First-principles data

In3Se4 (R-3m, rhombohedral), Ti at the In position (3-fold site), 1/12 substitution | PBEsol+DMFT | largest lasting moment of a d shell in the paramagnet: 0.333 μB | largest instantaneous moment of a d shell: 1.514 μB
orthorhombic Cd2SnO4, Ni at the Sn position, 1/4 substitution | PBEsol+DMFT | largest lasting moment of a d shell in the paramagnet: 0.024 μB | largest instantaneous moment of a d shell: 1.189 μB
GaS (R-3m), Ni substituting for Ga, 1 in 14 | PBEsol+DMFT | largest lasting moment of a d shell in the paramagnet: 0.798 μB | largest instantaneous moment of a d shell: 1.087 μB
Rh3Sn (I4/mmm) | PBEsol+DMFT | largest lasting moment of a d shell in the paramagnet: 0.228 μB | largest instantaneous moment of a d shell: 1.260 μB | mass enhancement of the quasiparticles: 1.252